compound	symmetry	system	functional	remark	result
near-interface oxygen vacancy in a-La2O3/a-HfO2	-	0.5 Å into the amorphous La2O3 from interface 1, total charge +1, reaction: H in the O vacancy → the vacancy + H on a nearby anion	r²SCAN + harmonic transition-state theory	one path at one site in one model; may include a change elsewhere in the stack; a lower spin state wasn't relaxed; only H's modes are counted, with one too many at the saddle; no tunnelling; not checked against measurements	forward kinetic isotope effect, kH/kD, at 125 °C 0.9; forward kinetic isotope effect, kH/kD, at 400 °C 1.0; kH/kD for the reverse reaction at 125 °C 2.8; kH/kD for the reverse reaction at 400 °C 1.7
hcp Ru Σ7 (21-30)[0001] symmetrical tilt grain boundary with Mg impurity	-	1 solute atom per 0.61 nm²	r²SCAN	not checked against measurements; the host has moments that may be an artifact	energy change on moving the solute from a substitutional site in bulk Ru to the free-surface site where cleavage leaves it -1.99 eV
SiH4 adsorbed on Si-terminated PtSi(011) (axes b < a < c)	-	-	r²SCAN+rVV10//rev-vdW-DF2	the same calculation in rev-vdW-DF2 missed its lab check on binding energies	Gibbs adsorption energy within the harmonic approximation at 200 °C and 10 Pa 0.70 eV; Gibbs adsorption energy within the harmonic approximation at 300 °C and 10 Pa 0.87 eV; Gibbs adsorption energy within the harmonic approximation at 400 °C and 10 Pa 1.05 eV
amorphous SiO2 with 4.1 OH per nm²	-	surface O atom (bonded to Si, and to Si of the adsorbate; 0.6 Å below the adsorbate-free surface's top heavy atom; one of 3 alike) beside the adsorbed product of the step O-H* + (O)2SiHCl* → (O)3SiH* + HCl (earlier: SiHCl3 binds at O-H and loses Cl as HCl, then the grafted group loses Cl as HCl to another O-H), coverage 0.69 per nm²	PBEsol ΔSCF on r²SCAN+rVV10 geometries	its lab check passed, but had no case like this; one small patch, and a learned potential made the glass; the surface is metastable, as it has a lower form; the product may have lower forms	EB(O 1s) (adsorbate-free surface E_vac = 0, calibrated to one experimental line) 538.30 eV; O 1s chemical shift referenced to the substrate's own O 1s line 0.14 eV
clean W(100) surface	-	one impact of a neutral 15 eV He atom, incident along the normal, on a line that passes 1.16 Å from W at the top and 1.63 Å from W at the top, slab at 0 K	r²SCAN molecular dynamics	one trajectory, not a mean	kinetic energy of the remaining atoms at the end of the simulation (145 fs) 2.07 eV; rise in the system's potential energy when the run ends at 145 fs 2.98 eV; E_diss (damping into the surrounding solid, end of the 145 fs run) 0.42 eV
amorphous In-Ga-Zn oxide (In:Ga:Zn = 1:3:2)	-	18 non-hydroxyl O atoms (those within 4 Å of the defect) at an O vacancy holding two H (charge +2; as one H on metal and a hydroxyl; the missing O was bonded to 2 Ga and 1 Zn; nearest metals Ga at 1.7 Å, Zn at 1.9 Å, Ga at 2.5 Å, Ga at 3.1 Å and In at 3.5 Å)	r²SCAN	not checked against measurements; a learned potential made the glass; without the cell's charged background, about 0.2 eV higher per unit of positive charge	site-averaged initial-state O 1s CLBE shift relative to the same sites without the defect 0.11 eV
hydroxylated α-Al2O3(0001), with 15.3 bridging OH per nm²	-	reaction O-H* + O-Si(SiCl3)Cl2* → (O)2Si(SiCl3)Cl* + HCl (later ligand exchange; following O-H* + Si2Cl6 → O-Si(SiCl3)Cl2* + HCl; the grafted Si is bonded to one O and two OH of the surface; SiCl3 = trichlorosilyl), 1.37 nm² cell	r²SCAN+rVV10	this method missed its lab check on barriers; a lower path may exist; other bonds change too; the products lie above the transition state; the saddle covers only part of the step	forward reaction barrier, Ea,fwd 0.40 eV; overall energy barrier including desorption (largest rise from any state to a later one) 0.95 eV
nitrided SiO2/4H-SiC(11-20)	-	C atom (bonded to 4 Si at 1.88 to 1.89 Å; 6.8 Å into the 4H-SiC from the interface) in a stack	HSE06 ΔSCF	atoms' shifts narrowly missed their lab check; one small model of the interface	ΔBE(C 1s) vs. the 4H-SiC interior mean -0.01 eV
melt-quenched amorphous InGaZnO4 (quench rate 3 K/ps)	-	24 Ga atoms, pristine, quenched model 1	r²SCAN with semicore states	such values missed their lab check; a learned potential made the glass	absolute gallium-71 quadrupolar coupling C_Q averaged over all gallium atoms 17.8 MHz; mean abs(C_Q) of ⁷¹Ga (15 sites, Ga–O CN = 4) 20.5 MHz; mean abs(C_Q) of ⁷¹Ga (9 sites, Ga–O CN = 5) 13.3 MHz
initially clean Si(100)-p(2×2) with buckled dimers after adsorption of 8.5 F atoms per nm²	-	removal of one surface atom as SiF4(g), simulation cell with a 1.18 nm² cross-section parallel to the surface	rev-vdW-DF2//r²SCAN+rVV10	not checked against measurements; a rebuilt layer, which a real surface needn't reach; an upper bound	energy of removal at the most favourable site found, using surface ligands where any are needed 3.15 eV
amorphous Ta2O5 with 4.7 OH per nm²	-	reaction O-[C5H13O2Si]* + Ru(EtCp)2 → O-Ru(EtCp)* + [C5H13O2Si]EtCp (Ru(EtCp)2 = bis(ethylcyclopentadienyl)ruthenium) at a full inhibitor layer of trimethoxy(propyl)silane (bound by Si(nPr)(OMe)3 + H* → SiC5H13O2* + CH4O; 1.6 per nm²), less one molecule per cell,, 1.27 nm² cell, gas at 10 Pa	transition-state theory on ωB97M-V//r²SCAN+rVV10	not checked against measurements; from a constrained structure, not a true saddle; one patch of a glass that a learned potential made; the final products' energy is unknown; the slab has a lower form; with estimated vibrations	log10 of the site-normalised net rate (s⁻¹) at 150 °C, parallel reactions not considered -57.1; log10 of the site-normalised net rate (s⁻¹) at 250 °C, parallel reactions not considered -46.6; log10 of the site-normalised net rate (s⁻¹) at 350 °C, parallel reactions not considered -39.5
gas-phase dissociation HNsBu2 → CH3CH2CHNHCH(CH3)CH2CH3 + CH3	-	parent molecule: di-sec-butylamine	PBE0-D3(BJ)//ωB97X-D3(BJ)	not checked against measurements	BDE(0 K) 3.26 eV
In2O3 (amorphous)	-	O atom (of a hydroxyl; neighbours In at 2.23 Å (which has 6 O), In at 2.28 Å (6 O), In at 2.29 Å (6 O); H at 0.986 Å; 0.99 Å from the defect) at interstitial H (charge +1; as a hydroxyl; nearest metals In at 2.9 Å, In at 2.9 Å, In at 2.9 Å, In at 3.1 Å and In at 3.1 Å), 1 eV broadening applied, energy calibrant: measured ZnO peak	r²SCAN with a full core hole	not checked against measurements; a learned potential made the glass	X-ray absorption cross-section σ at O K-edge peak 1 of 2 0.95 Mb; cross section at the 2nd of 2 maxima in the O K-edge NEXAFS 1.20 Mb
Si3N4(0001) (β phase, NH2: 6.0 nm⁻², NH: 6.0 nm⁻²)	-	Cl atom (in AlCl2H5HfN3; bonded to Al; accepting 2 H bonds from N) of the adsorbed product of the step Hf-N-H* + AlCl3 → Hf-N-AlCl2* + HCl (earlier: HfCl4 binds at N-H and loses Cl as HCl, then NH3 replaces the grafted group's Cl with NH2, releasing HCl (three times)), at a coverage of 0.67/nm²	r²SCAN ΔSCF on r²SCAN+rVV10 geometries	not checked against measurements; the product may have lower forms	ΔBE(Cl 2p3/2) vs. Cl bonded to Al in AlCl3(g) -3.75 eV; initial-state term of ΔEB(Cl 2p3/2) relative to Cl attached to Al in AlCl3 gas -2.51 eV; final-state relaxation contribution to the Cl 2p3/2 chemical shift from chlorine bonded to aluminum in the free AlCl3 molecule -1.24 eV
wurtzite Ga0.75Sc0.25N with Y on 4.17% of the cation sites	-	stress-free, one quasi-random Ga34Sc12Y2N48 cell	GGA-PBEsol	not checked against measurements	piezoelectrically stiffened longitudinal sound velocity along the c axis 6.93 km s⁻¹
tungsten silicide	I4/mmm, tetragonal	vacancy-mediated migration of indium, occupying the Si lattice site, associated with a missing Si atom	RPBE on r²SCAN geometries	not checked against measurements; may not be converged with the cell's size	solute–vacancy binding energy (positive = attractive) 0.23 eV